Task: estimate the HSE06 hybrid DFT result for a (010) slab of monoclinic Ca5 Mg1 S6 (No. 12) (t<sub>film</sub> = 11.8 Å).
Answer: E<sub>surf</sub> 0.93 J/m^2

Task: estimate the PET-OMAD-S (machine-learned potential) result for the (110) surface of TiRu5Al4 (P4/mmm) (6.4 Å film).
Answer: E<sub>surf</sub> 2.44 J/m^2

Q: What does HSE06 hybrid DFT give for a (11-20) slab of rhombohedral As1 Ca2 I1 (No. 166) (t<sub>film</sub> = 6.5 Å)?
A: The E<sub>surf</sub> is 0.74 J/m^2.

Task: estimate the r2SCAN meta-GGA result for a (11-20) slab of rhombohedral Al1 N1 V2 (No. 166) (t<sub>film</sub> = 4.3 Å).
Answer: E<sub>surf</sub> 2.28 J/m^2

Q: What does HSE06 hybrid DFT give for the (110) surface of full-Heusler HfNi2Sn (Fm-3m) (11.0 Å film) (remark: doubtful: it includes the strain energy of another functional's geometry)?
A: The E<sub>surf</sub> is 1.74 J/m^2.

Task: estimate the r2SCAN meta-GGA result for a (010) slab of monoclinic Au1 Ba1 S3 Sc1 (No. 11) (t<sub>film</sub> = 5.9 Å).
Answer: E<sub>surf</sub> 0.67 J/m^2

Task: estimate the HSEsol result for a (100) slab of tetragonal Ag2 Ba1 Ga1 Ge1 (No. 129) (t<sub>film</sub> = 4.5 Å) (remark: doubtful: it includes the strain energy of another functional's geometry).
Answer: E<sub>surf</sub> 0.77 J/m^2

Task: estimate the r2SCAN meta-GGA result for a (110) slab of monoclinic C1 Mg2 Y6 (No. 12) (t<sub>film</sub> = 11.4 Å) (remark: doubtful: it includes the strain energy of another functional's geometry).
Answer: E<sub>surf</sub> 1.08 J/m^2

Task: estimate the GGA-PBEsol result for the (11-20) surface of SrAuAs (P63/mmc) (4.5 Å film).
Answer: E<sub>surf</sub> 0.87 J/m^2

Task: estimate the r2SCAN meta-GGA result for a (110) slab of chalcopyrite CuBSe<sub>2</sub> (No. 122) (t<sub>film</sub> = 3.7 Å).
Answer: E<sub>surf</sub> 0.22 J/m^2

Task: estimate the r2SCAN meta-GGA result for a (100) slab of orthorhombic Ga1 In1 S1 Se1 (No. 31) (t<sub>film</sub> = 5.8 Å).
Answer: E<sub>surf</sub> 0.61 J/m^2

Q: What does GGA-PBEsol give for a (100) slab of monoclinic Cl1 Na1 O2 (No. 15) (t<sub>film</sub> = 5.8 Å)?
A: The E<sub>surf</sub> is 0.16 J/m^2.

Task: estimate the HSE06 hybrid DFT result for the (100) surface of Rb2CuAuCl6 (I4/mmm) (10.5 Å film).
Answer: E<sub>surf</sub> 0.09 J/m^2

Task: estimate the DFT-LDA result for a (11-20) slab of rhombohedral Pb1 Sn1 Te2 (No. 166) (t<sub>film</sub> = 11.2 Å) (remark: doubtful: it includes the strain energy of another functional's geometry).
Answer: E<sub>surf</sub> 0.49 J/m^2

Task: estimate the HSE06 hybrid DFT result for a (110) slab of tetragonal Cu3 Ru1 Y4 (No. 123) (t<sub>film</sub> = 12.0 Å) (remark: doubtful: it includes the strain energy of another functional's geometry).
Answer: E<sub>surf</sub> 1.26 J/m^2

Q: What does GGA-PBEsol give for a (110) slab of tetragonal Co1 Cu3 Ni1 (No. 107) (t<sub>film</sub> = 5.3 Å)?
A: The E<sub>surf</sub> is 2.26 J/m^2.

Q: What does GGA-PBEsol give for a (100) slab of tetragonal Co1 Si2 Ta1 Zr1 (No. 119) (t<sub>film</sub> = 3.8 Å)?
A: The E<sub>surf</sub> is 2.01 J/m^2.

Task: estimate the BEEF-vdW result for a (10-10) slab of trigonal In6 Mg1 Ni1 Sr2 (No. 164) (t<sub>film</sub> = 6.0 Å) (remark: doubtful: it includes the strain energy of another functional's geometry).
Answer: E<sub>surf</sub> 0.57 J/m^2

Task: estimate the HSE06 hybrid DFT result for a (100) slab of tetragonal Al4 Ni3 Ti1 (No. 139) (t<sub>film</sub> = 9.7 Å) (remark: doubtful: it includes the strain energy of another functional's geometry).
Answer: E<sub>surf</sub> 1.81 J/m^2

Q: What does HSE03 give for a (11-20) slab of rhombohedral C2 Hf1 Ta1 V1 (No. 160) (t<sub>film</sub> = 4.7 Å) (remark: doubtful: it includes the strain energy of another functional's geometry)?
A: The E<sub>surf</sub> is 3.15 J/m^2.

Q: What does r2SCAN meta-GGA give for the (010) surface of W2MoVO8 (Cmmm) (3.4 Å film)?
A: The E<sub>surf</sub> is 1.08 J/m^2.

Task: estimate the GGA-PBEsol result for a (10-11) slab of rhombohedral Ni4 Zn1 (No. 166) (t<sub>film</sub> = 6.5 Å).
Answer: E<sub>surf</sub> 2.25 J/m^2

Task: estimate the GGA-PBEsol result for a (11-20) slab of rhombohedral Co1 Ir2 Ru2 (No. 160) (t<sub>film</sub> = 5.3 Å).
Answer: E<sub>surf</sub> 3.23 J/m^2

Q: What does GGA-PBEsol give for a (010) slab of orthorhombic As3 Co1 Mn3 Ru2 (No. 38) (t<sub>film</sub> = 5.5 Å)?
A: The E<sub>surf</sub> is 1.89 J/m^2.